Computed values

formula; case; method; remark; lowest-formation-energy charge state with the Fermi level at the valence band edge of 4H-SiC [e]; stable charge state at the CBM of 4H-SiC [e]
Si occupying one C site near the interface between (1-100)-oriented 4H-SiC and its SiO2 overlayer; a-SiO2 side, 0.2 Å from interface 2, local coordination 1 O + 3 Si; r²SCAN; "one site in one model; shallow levels aren't counted; its depth differs with its charge"; 1; 0.00